With r2SCAN meta-GGA, we obtain for Si diffusion along the coincidence-site-lattice interface between Ru(0001) and Ti-terminated TiN(111) (16:13 surface unit cells, twist angle 13.9°, in-plane strain in TiN of 0.3% and 0.3%) (remark: this method missed its lab check; an idealized interface) a relative stability of substitutional Si (energy above the lowest-energy Si state there) of 0.00 eV and an energy of the Si_Ru–v_Ru pair above the most favourable Si configuration there of 1.47 eV.
Calculations on tin on the gallium site near the interface of a-HfO2 on a-InGa3Zn2O8 (0.4 Å into the amorphous InGa3Zn2O8 from interface 2, at a site bonded to 4 O, Fermi level at the VBM of amorphous InGa3Zn2O8, against grey Sn and α-Ga) with HSE06 hybrid DFT (remark: one site in one model; not converged with the cell's size; a hybrid's energy for a metal is a doubtful reference; not checked against measurements) yield a formation energy (q = -1) of 5.62 eV.
With RPBE//rev-vdW-DF2, we obtain for CH3OH* dissociation to CH3O* + H* on (CH3)3CN/Mo(110) with 2.9 (CH3)3CN species/nm² (simulation cell of 1.75 nm² in the surface plane) (remark: any barrier to entering the layer is left out) a transition-state energy referenced to the vapour-phase reactant of 0.76 eV.
Calculations on gaseous GeH3(OH) (name: hydroxygermane) with binary-encounter-Bethe (BEB) theory on G0W0 levels//ωB97X-D3(BJ) (remark: not checked against measurements) yield a total ionisation cross section σ_ion for 12 eV electrons of 0.0490 Å², a total ionisation cross section σ_ion for 15 eV electrons of 0.730 Å², a total ionisation cross section σ_ion for 20 eV electrons of 2.20 Å², a total ionisation cross section σ_ion for 30 eV electrons of 4.37 Å², a total ionisation cross section σ_ion for 50 eV electrons of 6.08 Å² and a total ionisation cross section σ_ion for 70 eV electrons of 6.44 Å².
With r2SCAN meta-GGA, we obtain for F diffusion within the Σ5 symmetric tilt grain boundary with (310) boundary plane and [001] tilt axis in fcc Ir (remark: this method missed its lab check) a diffusion activation energy along [001], including any defect formation of 2.35 eV, a diffusion activation energy along [1-30], including any defect formation of 1.48 eV, an activation energy in the easiest direction minus the bulk value of -1.46 eV and a lowest grain-boundary diffusion activation energy relative to bulk, including the segregation energy of -3.20 eV.
With r2SCAN ΔSCF on r2SCAN+rVV10 geometries, we obtain for a C atom (bonded to 3 H and Si; one of 3 alike) of intact adsorbed SiMe3Cl on bare, unpassivated amorphous Al2O3 (areal coverage of 0.90 per square nanometer) (remark: not checked against measurements; one small patch, and a learned potential made the glass; at best metastable, as a reacted form is lower) a ΔBE(C 1s) vs. C bonded to 3 H and 1 Si in Me3SiCl(g) of 0.19 eV, an initial-state contribution to the C 1s core-level binding-energy shift relative to C bonded to 3 H and Si in gaseous SiMe3Cl of 0.97 eV and a ΔE_FS, final-state part of the C 1s CLS referenced to C bound to 3 H and Si in gaseous (CH3)3SiCl of -0.78 eV.
Calculations on Sr5Ti4O13 in the Ruddlesden-Popper structure with potassium on strontium sites and tantalum on titanium sites (2 K and 2 Ta in 2 formula units) (lowest-energy arrangement among those sampled, no residual stress, space group C2, a ≤ b on the ideal Ruddlesden-Popper lattice) with r2SCAN+rVV10 (remark: not checked against measurements; the cell is polar, so this may be a frozen ferroelectric's response; includes local shifts around the defects) yield an ionic dipole moment per unit volume from formal charges of 2.8 μC/cm2.
Calculations on the reaction 1/2 O2(g) → O(surface) on Ge(100)-(2×1) whose dimer atoms each bear one H, after 0.8 O per nm² have adsorbed (lateral cell area of 1.28 nm²) with r2SCAN+rVV10 (remark: this method missed its lab check on metals) yield an average ΔE of reaction over the coverage range from zero to the present coverage of -2.50 eV.
With r2SCAN meta-GGA, we obtain for N on Si's site with added H near the interface of SiO2 on Si0.75Ge0.25(001) strained to Si (3.8 angstroms inside the Si0.75Ge0.25 from interface 1) (remark: one site in one model; the passivant doesn't stay bonded at the defect; not checked against measurements) an energy change upon passivation, with atoms supplied by or released as H2 molecules and the Fermi energy at the center of the Si0.75Ge0.25 bandgap (negative when exothermic) of -0.50 eV.
With r2SCAN meta-GGA, we obtain for a Ga atom (bonded to 4 O; to 5 O without the defect; 2.86 Å from the defect) at interstitial H (charge +1; as a hydroxyl; nearest metals Zn at 2.3 Å, Ga at 2.5 Å, Zn at 2.5 Å, In at 2.7 Å and Ga at 2.9 Å) in amorphous mixed oxide of indium, gallium and zinc in the atomic proportions 2:1:2 (remark: not checked against measurements; a learned potential made the glass; without the cell's charged background, about 0.2 eV higher per unit of positive charge; with the core hole its sign may differ) a Ga 1s XPS binding energy shift (initial-state approximation) referenced to the mean of all Ga sites in the defect-free film of -0.08 eV and an initial-state Ga 1s core-level binding energy shift relative to the same atom in the defect-free structure of 0.03 eV.
Calculations on the band of the O-H stretch of weakly hydrogen-bonded OH bonded to Si (the higher in wavenumber of 2 such; 2 modes per cell) at the reacting site before the step O-H* + RuCp2 → O-Ru(C5H5)* + CpH on SiO2(101) (α-cristobalite, 4.9 single silanols/nm²) (lateral cell size 1.6 nm²) with rev-vdW-DF2 (remark: such values missed their lab check in r2SCAN+rVV10) yield an intensity-weighted band center in the harmonic approximation of 3622 1/cm.
With BEEF-vdW on rev-vdW-DF2 geometries, we obtain for an ordered monolayer of the alcohol C18H38O (R-OH → RO* + ½ H2, R = octadecyl) on bare Cu(100) surface (3.94 × 10¹⁴ molecules/cm², 1 per cell) (remark: this kind of calculation missed its lab check; such changes were mostly too negative) a work function shift ΔΦ on coating of -0.51 eV.
With r2SCAN meta-GGA, we obtain for Tl-doped β-Ga2O3 (C2/m, 1.67% of Ga sites substituted, 6.3×10²⁰ cm⁻³) (charge-neutral periodic doping, site bonded to 6 oxygen atoms, cell fixed to the undoped r2SCAN lattice, dopant site symmetry m, no spin-orbit interaction) (remark: not checked against measurements; another form is close in energy, and other methods may prefer it) a ratio of free-carrier concentration in the host bands to dopant concentration of 0.00.
Calculations on the reaction Ca-O + NH3 → Ca-NH2 + H-O of one molecule with one Ca-O bond in amorphous CaMgSi2O6 (at one 2.44 Å bond picked as typical, with the attacked Ca bonded to 5 O, and the leaving O to 1 Si, 1 Mg and 2 Ca at angles of 90°, 95° and 123° to the bond, in the product) with r2SCAN+rVV10 (remark: a learned potential made the glass; other bonds change too) yield a net Bader charge of the calcium atom under attack of 1.65 e, a Bader charge on the leaving O atom of -1.55 e, a q_Bader(N of the molecule) of -1.51 e and a Bader charge on the transferred H atom of 0.64 e.
With G0W0@ωB97X-D3(BJ)//ωB97X-D3(BJ), we obtain for gaseous MoCl5(NiPr2) (name: pentachloro(diisopropylamido)molybdenum) (remark: not checked against measurements; spin-contaminated) a binding energy of the occupied level numbered 7 from the HOMO, degenerate sets counted once of 11.1 eV, a binding energy of the occupied level numbered 8 from the HOMO, degenerate sets counted once of 11.1 eV, a binding energy of the occupied level numbered 9 from the HOMO, degenerate sets counted once of 11.9 eV, a binding energy of the occupied level numbered 10 from the HOMO, degenerate sets counted once of 12.1 eV, a binding energy of the occupied level numbered 11 from the HOMO, degenerate sets counted once of 12.6 eV and a binding energy of the occupied level numbered 12 from the HOMO, degenerate sets counted once of 13.0 eV.
With ωB97M-V//ωB97X-D3(BJ), we obtain for the gas-phase dissociative ionization e⁻ + tmeda → (CH3)2NCH2CH2 + NMe2⁺ (rearranged) + 2 e⁻ (parent molecule: tetramethylethylenediamine) a 0 K thermochemical threshold energy of 9.03 eV.